DFT results

## BaLa2ZrO6 in P21/c, (001) surface, 12.0 Å film
DFT-PBEsol results
conduction band minimum below the vacuum level: 1.56 eV

## wurtzite zinc telluride, (10-10) slab, thickness t = 15.1 Å
HSE06@PBE results
conduction band minimum below the vacuum level: 3.38 eV
measured: ZnTe (cubic, F-43m): electron affinity 3.53 eV (298 K)